Calculated properties

When Ba$_4$Ga$_4$Al$_3$Si (I$\bar{4}$2m, No. 121) is calculated with MS0 (remark: doubtful: it includes the strain energy of another functional's geometry), the enthalpy of mixing ΔH$_{mix}$ from the P4/nmm end members BaGaAl and BaGaSi is 16.85 meV per atom.